First-principles data

- tetragonal Mn2ZrSi2 in I4/mmm: r²SCAN R(450 nm) 44 %, R(550 nm) 52 %, R(633 nm) 53 %, R(650 nm) 53 %